[r2SCAN+rVV10] Al(111) (clean surface), surface Al atom (bonded to 9 Al, and to Ta of the adsorbate; 0.1 Å below the adsorbate-free surface's top heavy atom; one of 2 alike) beside the adsorbed product of the step TaCl5 → TaCl4* + Cl*, at a coverage of 0.91/nm² (remark: the product may have lower forms): shortest bond length Al-Al = 2.77 Å, longest bond length Al-Al = 2.94 Å, bond length Al-Ta (to the adsorbate) = 2.72 Å